## Rb$_{2}$NiF$_{5}$ (P4/mmm, No. 123)
r2SCAN+U results
magnetic moment: 0.00 μB per atom

## LuMgIn$_{2}$ (P4/mmm, No. 123)
r2SCAN results
magnetic moment: 0.00 μB per atom